Crystal; Symmetry; Theory; Film's extinction coefficient k at 633 nm; Film's refractive index n at 633 nm
Ca2SnO4; Pbam; r2SCAN with the gap of HSE06, with independent particles; 0.00; 1.89
BiGaO₆Te; P312, No. 149; r2SCAN with the gap of HSE06, with independent particles; 0.00; 2.15
MgHfN2; I41/amd; r2SCAN with the gap of HSE06, with independent particles; 0.00; 2.76
ordered Mg₀.₈Zn₀.₂Se; Cmc2₁, No. 36; r2SCAN with the gap of HSE06, with independent particles; 0.00; 2.23
MoO₆Sc₂; P4₂/mnm, No. 136; r2SCAN with the gap of HSE06, with independent particles; 0.00; 2.45
ZrSn4O10; P-1; r2SCAN with the gap of HSE06, with independent particles; 0.00; 1.99